Simulation summary

* bcc Mo grain boundary (symmetric tilt, Σ19, GB plane (116), rotation axis [1-10]): DFT (r2SCAN) (remark: not checked against measurements) work of separation per unit area 4.65 J/m^2
* the Σ3 (55-7)/(-1-13)[1-10] asymmetric tilt grain boundary in fcc Cu: RPBE (remark: not checked against measurements; may depend on the cell's size) work of separation per unit area 2.04 J/m^2
* the Σ21 (541)[-111] symmetric tilt grain boundary in bcc Nb: RPBE (remark: not checked against measurements; may depend on the cell's size) work of separation per unit area 3.27 J/m^2
* Σ3 (111)[1-10] symmetric tilt grain boundary in CsCl-type RuAl: DFT (PBEsol) (remark: not checked against measurements) work of separation per unit area 4.83 J/m^2
* the L12 Al3Sc(111) / 3.5 Cl atoms per nm² / L12 Al3Sc(111) junction, listed from the bottom up, close-packed rows parallel, the two leads aligned: DFT (PBEsol) (remark: the same calculation in r2SCAN missed its lab check; an idealized interface) W_sep (weakest cleavage plane) 1.44 J/m^2
* the fcc Cu(111) / 6.8 Cl atoms per nm² / hcp Ru(0001) junction, listed from the bottom up, matched at 13:12 surface cells, strained by up to 1.4%, each crystal's close-packed rows turned from the last one's by 16°: DFT (r2SCAN) (remark: this method missed its lab check; an idealized interface) W_sep (weakest cleavage plane) 0.80 J/m^2
* Σ99 (771)[1-10] STGB in FCC silver: RPBE (remark: not checked against measurements; a lower structure may exist; may depend on the cell's size) work of separation per unit area 1.07 J/m^2
* Σ3 asymmetric tilt GB in fcc Ir, (33-1) plane of one grain facing (1 1 13) of the other, tilt axis [1-10]: DFT (PBEsol) (remark: not checked against measurements; the cut leaves faces that lie above the crystal's plain ones) work of separation per unit area 5.50 J/m^2
* symmetric Σ13 [0001] tilt boundary on (31-40) planes in AlB2-type TiB2: DFT (PBEsol) (remark: not checked against measurements) work of separation per unit area 6.30 J/m^2
* Σ3 (111)[1-10] symmetric tilt grain boundary in rock-salt TiC: DFT (r2SCAN) (remark: not checked against measurements) work of separation per unit area 9.19 J/m^2
* Σ27 (552)[1-10] symmetric tilt grain boundary in fcc Rh: RPBE (remark: not checked against measurements) work of separation per unit area 2.98 J/m^2
* Σ = 3 asymmetrical [1-10] tilt boundary (11-1)/(-1-15) in b.c.c. tungsten: DFT (PBEsol) (remark: not checked against measurements) work of separation per unit area 6.70 J/m^2
* Σ3 asymmetric tilt GB in fcc Al, (77-5) plane of one grain facing (-1 -1 11) of the other, tilt axis [1-10]: DFT (PBEsol) (remark: not checked against measurements) work of separation per unit area 1.78 J/m^2
* rock-salt MgO Σ3 (22-1)/(001)[1-10] asymmetric tilt grain boundary: DFT (PBEsol) (remark: not checked against measurements) work of separation per unit area 1.11 J/m^2
* the (102) twin boundary in MnP-type NiSi: RPBE (remark: not checked against measurements) work of separation per unit area 2.79 J/m^2
* the (31-43) twin boundary in hcp Os: DFT (PBEsol) (remark: not checked against measurements) work of separation per unit area 5.77 J/m^2
* Σ43 (335)[1-10] symmetric tilt grain boundary in CsCl-type NiAl: DFT (r2SCAN) (remark: not checked against measurements; a lower structure may exist; the cut leaves faces that lie above the crystal's plain ones; may depend on the cell's size) work of separation per unit area 3.71 J/m^2
* (31-41)-twin boundary in A3-structured Re: DFT (r2SCAN) (remark: not checked against measurements) work of separation per unit area 5.33 J/m^2
* the Σ13 (510)[001] symmetric tilt grain boundary in C11b MoSi2: DFT (PBEsol) (remark: not checked against measurements) work of separation per unit area 4.35 J/m^2
* (310) twinning interface in monoclinic HfO2: DFT (r2SCAN) (remark: not checked against measurements; a lower structure may exist) work of separation per unit area 2.76 J/m^2
* Σ67 (337)[1-10] symmetric tilt grain boundary in diamond-cubic Si: hybrid DFT (HSE06) (remark: not checked against measurements; a lower structure may exist; may depend on the cell's size) work of separation per unit area 2.58 J/m^2
* [010](105) symmetric tilt grain boundary in C11b-type WSi2: RPBE (remark: not checked against measurements) work of separation per unit area 3.00 J/m^2
* Σ83 (119)[1-10] symmetric tilt grain boundary in rock-salt ZrN: RPBE (remark: not checked against measurements; the cut leaves faces that lie above the crystal's plain ones) work of separation per unit area 1.08 J/m^2
* the (30-35) twin boundary in WC-type TaN: RPBE (remark: not checked against measurements; a lower structure may exist) work of separation per unit area 3.59 J/m^2